Simulation summary

## α-SnO, Cd substitutional on Sn (Cd_{Sn}), 1 in 16
rVV10 results
substitution energy: 1.0 eV

## PtCoO2 in R-3m, Lu substituting for Pt, 1 in 7
r2SCAN meta-GGA results
substitution energy: -4.2 eV

## YSeO3F in No. 14, S substitutional on Se (S_{Se}), 1 in 4
HSE06 hybrid DFT results
substitution energy: -1.1 eV

## In2Ga2Al3As7 in No. 8, Cd substitutional on Al (Cd_{Al}) (site 3 of 3), 1 in 9
HSE06 hybrid DFT results
remark: doubtful: it includes the strain energy of another functional's geometry
substitution energy: 1.7 eV

## WCr4Ga in No. 216, Cd substitutional on Ga (Cd_{Ga}), 1 in 4
MS2 results
remark: doubtful: it includes the strain energy of another functional's geometry
substitution energy: 1.2 eV

## ordered Hf0.25Zr0.75Bi in No. 59, Mg substitutional on Bi (Mg_{Bi}) (site 1 of 3), 1 in 16
r2SCAN meta-GGA results
substitution energy: 1.1 eV

## CdZnS2 in I-4m2, Se substituting for S (next to 2 Cd and 2 Zn), 1 in 16
MS-B86bl results
remark: doubtful: it includes the strain energy of another functional's geometry
substitution energy: 0.1 eV

## AgCuZnSiTe4 in No. 82, B substitutional on Si (B_{Si}), 1 in 4
SG4 results
substitution energy: 1.1 eV